β-Si3N4, Mg–Hf complex (Mg_Si–Hf_Si), q = -2 / r2SCAN meta-GGA / N Bader charge (one atom, 3.3 Å from the defect center): -2.17 e / average net Bader charge of 2 silicon atoms at a distance of 3.4 Å from the defect centre: 3.09 e / Si Bader charge (one atom, 3.8 Å from the defect center): 3.08 e / average net Bader charge of 2 silicon atoms at a distance of 4.3 Å from the defect centre: 3.08 e
GaN, O–Be complex (O_N–Be_Ga), q = 0 / r2SCAN meta-GGA / average net Bader charge of 3 nitrogen atoms at a distance of 2.3 Å from the defect centre: -1.77 e / average net Bader charge of 2 gallium atoms at a distance of 2.5 Å from the defect centre: 1.66 e / Ga Bader charge (one atom, 2.6 Å from the defect center): 1.66 e / Ga Bader charge (one atom, 3.2 Å from the defect center): 1.61 e / average net Bader charge of 3 gallium atoms at a distance of 3.9 Å from the defect centre: 1.60 e / average net Bader charge of 4 nitrogen atoms at a distance of 4.1 Å from the defect centre: -1.61 e
AlN, Hf–Ge complex (Hf_Al–Ge_Al), q = 0 / r2SCAN meta-GGA / N Bader charge (one atom, 5.7 Å from the defect center): -2.40 e
amorphous HfO2 with 6.7 F per nm², N atom (bonded to 3 H, and to Hf of the surface; donating an H bond to F) of intact adsorbed NH3, coverage 0.84 per nm² / r²SCAN on r²SCAN+rVV10 geometries (remark: one small patch, and a learned potential made the glass; the surface is metastable, as it has a lower form; a bond of the surface opens) / ground-state partial charge on N from Bader analysis: -1.28 e / Bader atomic charge q(N) in the core-hole final state, hole charge counted: -1.28 e / adsorbate's uptake of Bader electrons in response to core ionisation (overstates the charge transfer): 0.15
Ru(0001) surface with a monolayer of hydrogen adsorbed at fcc hollow sites, N atom (in a molecule with no bond to the surface; bonded to 2 C and Si; one of 2 alike) of intact adsorbed SiMe2(NMe2)2, surface coverage 0.99 nm⁻² / r²SCAN on r²SCAN+rVV10 geometries (remark: at best metastable, as a reacted form is lower; the hole is probably overscreened in this small cell) / Bader atomic charge q(N) in the core-hole final state, hole charge counted: -1.31 e / adsorbate's uptake of Bader electrons in response to core ionisation (overstates the charge transfer): 0.27
clean Cu(100), N atom (bonded to N, and to 2 Cu of the surface) of intact adsorbed N2O, surface coverage 0.99 nm⁻² / r²SCAN on r²SCAN+rVV10 geometries (remark: at best metastable, as a reacted form is lower) / ground-state partial charge on N from Bader analysis: -0.52 e / Bader atomic charge q(N) in the core-hole final state, hole charge counted: -0.76 e / adsorbate's uptake of Bader electrons in response to core ionisation (overstates the charge transfer): 0.86
pristine GaAs (110) facet, N atom (in C6H14N; bonded to 2 C, and to Ga of the surface) of the adsorbed product of the step SiH3(NiPr2) → SiH3* + NiPr2*, surface coverage 0.74 nm⁻² / r²SCAN on r²SCAN+rVV10 geometries (remark: the product may have lower forms) / ground-state partial charge on N from Bader analysis: -1.26 e / Bader atomic charge q(N) in the core-hole final state, hole charge counted: -1.19 e / adsorbate's uptake of Bader electrons in response to core ionisation (overstates the charge transfer): 0.35
zinc-blende InP in F-43m, N on P's site next to P on In's site, charge 0, atom: N with 3 In at 2.12 Å, part of the defect / r2SCAN meta-GGA / ground-state q_Bader(N): -1.23 e